Calculated properties

PBE predicts that HfZrTi2O8 (space group C222) (-1% equibiaxial strain in (100)) (remark: doubtful) has a hole effective mass mh* harmonically averaged over directions of 2.601 m_e.
PBE gives YSc2InN4 (space group I4/mmm) (remark: doubtful) a hole effective mass mh* harmonically averaged over directions of 0.394 m_e.
PBEsol predicts that SiO2 (space group Fd-3m) (remark: doubtful) has a hole effective mass mh* harmonically averaged over directions of 1.547 m_e.
LDA predicts that Na2TaNbO6 (space group R-3) (remark: doubtful) has a hole effective mass mh* harmonically averaged over directions of 3.516 m_e.
PBE predicts that HfSiC2 (space group P6_3mc) has a hole effective mass mh* harmonically averaged over directions of 0.420 m_e.
r2SCAN gives BaSrHfSnO6 (space group Pmmm) (uniaxial strain ∥ [010]: -0.8%) (remark: doubtful) a hole effective mass mh* harmonically averaged over directions of 1.201 m_e.
PBEsol gives HfTiO4 (space group P21) (remark: doubtful) a hole effective mass mh* harmonically averaged over directions of 3.436 m_e.
PBEsol gives GeTi2O6 (space group C2) (remark: doubtful) a hole effective mass mh* harmonically averaged over directions of 2.689 m_e.
rev-vdW-DF2 gives ScYAl4N6 (space group Cm) a hole effective mass mh* harmonically averaged over directions of 1.478 m_e.
PBE gives a two-dimensional structure of CuBr (at the lattice parameters of CuI) a hole effective mass mh* harmonically averaged over directions of 2.030 m_e.
PBE predicts that ZrSiO4 (space group I41/amd) (+1.5% biaxial strain in the (100) plane, other dimensions held) has a hole effective mass mh* harmonically averaged over directions of 2.328 m_e.
optB88-vdW gives LiScO2 (space group P4_12_12) a hole effective mass mh* harmonically averaged over directions of 4.913 m_e.
PBEsol predicts that AuCuI2 (space group R3m) (remark: doubtful: the gap is so narrow that the bands may be inverted) has a hole effective mass mh* harmonically averaged over directions of 0.147 m_e.
AM05 predicts that NaBCl4 (space group Cmcm) has a hole effective mass mh* harmonically averaged over directions of 2.734 m_e.
WC gives SnO2 (space group P6222) (remark: doubtful) a hole effective mass mh* harmonically averaged over directions of 5.234 m_e.
PBE+D3 predicts that Zn7HgSe6Te2 (space group Amm2) (remark: doubtful: the cell isn't fully relaxed) has a hole effective mass mh* harmonically averaged over directions of 0.173 m_e.
PBEsol predicts that LaSiGeTaO8 (space group I-4m2) (-1.5% equibiaxial strain in (100)) has a hole effective mass mh* harmonically averaged over directions of 0.902 m_e and an average in-plane stress (tensile positive) of -7.310 GPa.
SCAN predicts that SnF4 (space group I4/mmm) (-1.6% biaxial strain in the (001) plane) has a hole effective mass mh* harmonically averaged over directions of 2.921 m_e.
PBE gives Sn3GeSi2N8 (space group C2) (uniaxial strain ∥ [010]: +0.8%) a hole effective mass mh* harmonically averaged over directions of 1.579 m_e, a strain energy of 0.270 meV atom⁻¹ and an applied uniaxial stress (σ > 0 for tension) of 0.909 GPa.
revTPSS predicts that K2TaSbO6 (space group P4/mmm) (remark: doubtful) has a hole effective mass mh* harmonically averaged over directions of 1.194 m_e.
LDA gives CdZn6O7 (space group Imm2) a hole effective mass mh* harmonically averaged over directions of 0.352 m_e.
r2SCAN predicts that SnSiGeO6 (space group P1) (-4.5% biaxial strain in the (001) plane, other dimensions held) (remark: doubtful) has a hole effective mass mh* harmonically averaged over directions of 4.616 m_e and a strain energy of 14.29 meV atom⁻¹.
LDA gives ZnPbO2 (space group P4mm) (uniaxial [100] strain of -3%, laterally clamped) (remark: doubtful) a hole effective mass mh* harmonically averaged over directions of 0.680 m_e.
rVV10 predicts that WMo3SeTe7 (space group P3m1) (+1.5% equibiaxial strain in (0001)) (remark: doubtful: the gap is so narrow that the bands may be inverted) has a hole effective mass mh* harmonically averaged over directions of 1.027 m_e.
PBE gives HfZrS4 (space group Pc) (at the lattice parameters of HfTiS4) a hole effective mass mh* harmonically averaged over directions of 0.453 m_e.
r2SCAN gives h-BN (space group P6_3/mmc) (+2% equibiaxial strain in (0001)) (remark: doubtful) a hole effective mass mh* harmonically averaged over directions of 1.015 m_e.
LDA predicts that ZnInPS (space group R3m) has a hole effective mass mh* harmonically averaged over directions of 0.202 m_e.
SCAN gives Al4PAs3 (space group Cc) a hole effective mass mh* harmonically averaged over directions of 0.274 m_e.
LDA predicts that In6AlP7 (space group I-4m2) (+3% equibiaxial strain in (001)) has a hole effective mass mh* harmonically averaged over directions of 0.160 m_e, a strain energy of 12.21 meV atom⁻¹ and an average in-plane stress (tensile positive) of 2.656 GPa.
PBE gives Ga5AlN6 (space group Cm) (+3% biaxial strain in the (001) plane, other dimensions held) a hole effective mass mh* harmonically averaged over directions of 0.398 m_e, a strain energy of 24.91 meV atom⁻¹ and an average in-plane stress (tensile positive) of 10.92 GPa.
PBE gives HfZr2SiO8 (space group I-4) a hole effective mass mh* harmonically averaged over directions of 2.215 m_e.
PBE gives HfZrO4 (space group Pmn2_1) (P = 2 GPa) a hole effective mass mh* harmonically averaged over directions of 2.013 m_e.